HISS run on Si dangling bond (backed by two O and one Si) with added S near the interface of SiO2 on Si(110), d_int = 1.4 Å (in a-SiO2, from interface #1) (remark: one site in one model; shallow levels aren't counted; a lower structure may be missing; the passivant also bonds to other atoms) finished: stable charge with the Fermi level at the VBM of Si = 1 e, stable charge with the Fermi level at the CBM of Si = -1 e
r2SCAN molecular dynamics run on bare Si(100), with buckled dimers (p(2×2)), one impact of a neutral 50 eV Kr atom, incident along the normal, on a line that passes 1.79 Å from Si at the top and 0.84 Å from Si 1.4 Å below the top, slab at 0 K, depths below the host's highest atom, negative above it (remark: one trajectory, not a mean) finished: depth of the projectile (at 38.1 fs) = 0.32 Å, depth of the projectile (at 39.6 fs) = 0.45 Å, depth of the projectile (at 116.7 fs) = 3.29 Å, depth of the projectile (at 314.7 fs) = 3.99 Å, depth of the projectile (at 524.7 fs) = 0.29 Å, depth of the projectile (at 704.7 fs) = -2.50 Å
RPBE on rescaled r2SCAN geometries run on added carbon atom in amorphous W2C, one amorphous cell, energetically most favourable site, W 2.03 Å, W 2.07 Å, W 2.09 Å, W 2.12 Å, W 2.18 Å nearby, zero-point energy excluded (remark: not checked against measurements; a learned potential made the glass) finished: solution energy at the most stable site (per atom, from diamond) = -0.35 eV
r2SCAN on r2SCAN+rVV10 geometries run on a free-standing (001) film of 3 cation layers cut from polar orthorhombic (Pca21) ZrO2, polar axis c, 1×2 cell, with 1 × (O²⁻ added on the positive face and O²⁻ taken off on the negative face) per 53 Å² cell (remark: not checked against measurements; the bare film is only metastable; it may have no barrier to the lower form; only metastable) finished: energy change from the bare film (per pair of charges put on the faces, negative if favorable) = -2.037 eV
PBEsol ΔSCF on r2SCAN+rVV10 geometries run on surface-fluorinated monoclinic HfO2(001) bearing 7.6 bridging fluorine atoms per square nanometer, C atom (bonded to 3 H and C; one of 2 alike) of intact adsorbed Ru(EtCp)2, surface coverage 0.95 nm⁻² (remark: not checked against measurements; one of several forms of this termination; the surface is metastable, as it has a lower form) finished: core-level C 1s binding-energy shift (relative to C bonded to 3 H and C in gaseous Ru(EtCp)2) = -0.42 eV
r2SCAN+rVV10 run on a-Al2O3 (7.2 F/nm²), etch step HCl(g) → Cl (on 1 Al) + H (on 1 O), with the surface's O-Al and O-Al parted (HCl splitting its H-Cl bond, starting over Al and O), cell area 1.11 nm² (remark: not checked against measurements; a lower path may exist; a surface atom is also pulled from its site; one patch of a glass that a learned potential made; the surface is metastable, as it has a lower form) finished: activation barrier (from the adsorbed state) = 0.40 eV, transition-state energy (relative to the separated reactants) = -0.28 eV, reverse barrier = 0.87 eV
HSE06 hybrid DFT run on zinc-blende GaP (F-43m), Mg on Ga's site next to a vacancy of P, charge +1, spin 1/2, about C3v symmetry, nucleus: P with 3 Ga at 2.32 to 2.35 Å and 1 Mg at 2.46 Å, 4.65 Å from the atom with the most spin, mean of 3 alike (remark: this charge is never the stable one; the isotropic part lacks core polarization) finished: isotropic ³¹P hyperfine coupling a = 4.44 MHz, axial ³¹P hyperfine coupling b (A∥ = a + 2b) = 4.11 MHz
RPBE//rev-vdW-DF2 run on reaction Sc(Me-amd)Cp2* → Sc(Me-amd)(Cp)* + (Cp)* on Al/Sc-terminated Al3Sc(111) precovered with 3.4 C2H5 per nm², 2.03 nm² cell, Me-amd: N,N'-dimethylacetamidinate (remark: any barrier to entering the layer is left out) finished: energy of the transition state relative to the gas-phase reactant = 2.96 eV
r2SCAN+rVV10 run on (-111)-oriented β-ZrF4 surface, reaction ZrH* + F* + H2(g) → ZrH2* + HF(g) at a top Zr atom (originally bonded to 6 F), 1.80 nm² supercell (remark: not checked against measurements) finished: reaction energy of the ligand's uptake = 2.12 eV
r2SCAN meta-GGA run on Ru (Fm-3m, No. 225), equitriaxial tensile stress state (remark: run without spin, though a magnetic state lies lower at the highest stress; past the first instability in r2SCAN) finished: stiffness of the softest long-wavelength acoustic wave (at 4% mean linear strain) = 93.2 GPa, stiffness of the softest long-wavelength acoustic wave (at 8% mean linear strain) = 69.0 GPa, stiffness of the softest long-wavelength acoustic wave (at 12% mean linear strain) = 51.0 GPa
r2SCAN meta-GGA run on InSb (F-43m) with Mg on 1.56% of the In sites (2.3×10²⁰ cm⁻³), periodic array of neutral dopants, at the undoped r2SCAN+rVV10 lattice (remark: not checked against measurements) finished: mean linear lattice strain if the cell were freed = -0.039 %, linear lattice strain per dopant density = -1.75 Å³, calculated change in the band gap from the dopants' lattice strain alone = 0.007 eV
r2SCAN meta-GGA run on In_i in amorphous Mo2C, largest-void insertion with ionic relaxation, mean of the per-site values (remark: this method missed its lab check; a learned potential made the glass; single hops understate the barrier to diffusion) finished: barrier of the easiest single hop = 2.28 eV, solution energy at the easiest hop's saddle (against bulk In) = 4.43 eV
r2SCAN on r2SCAN+rVV10 geometries run on adsorbate-free Ta (110) facet, surface Ta atom (bonded to 10 Ta, and to Mo and 2 Cl of the adsorbate; level with the adsorbate-free surface's top heavy atom; one of 2 alike) beside intact adsorbed MoCl5, surface coverage 0.81 nm⁻² (remark: at best metastable, as a reacted form is lower) finished: Bader charge of Ta (ground state) = 0.30 e, Bader charge of Ta (with the core hole, counting its charge) = -0.42 e
GGA-PBEsol run on amorphous SiO2 with 4.1 OH per nm², band of the Si-O stretch of OH bonded to Si (mixed with the motion of the slab's own bonds; Si-O stretch of O bonded to Mo and Si; the higher in wavenumber of 2 such; 4 modes per cell) at the reacting site after the step O-H* + O-MoOCl3* → (O)2MoOCl2* + HCl (earlier: MoOCl4 binds at O-H and loses Cl as HCl), 1.5 nm² cell (remark: not checked against measurements; one small patch, and a learned potential made the glass; another conformer than in r2SCAN+rVV10; the product may have lower forms) finished: infrared intensity (per cell, field normal to the surface) = 390 km/mol
LAK on r2SCAN geometries run on amorphous phase of In-Ga-Zn-O with 3:1:2 cation stoichiometry, In atom (bonded to 6 O; 2.81 Å from the defect) at interstitial H (charge -1; as a hydroxyl; nearest metals Ga at 2.3 Å, Zn at 2.5 Å, In at 2.6 Å, In at 2.8 Å and Zn at 2.8 Å) (remark: such values missed their lab check, which had only other elements; a learned potential made the glass; it may ionize in a larger cell; metals trap two of the electrons, and in HSE06 such forms are almost never as stable as charge +1; the sign means little, as η is near 1) finished: quadrupole coupling C_Q of ¹¹⁵In = -362 MHz
ωB97M-V//ωB97X-D3(BJ) run on gaseous Cr(NH2), name: amidochromium (remark: not checked against measurements) finished: adiabatic electron affinity = 0.63 eV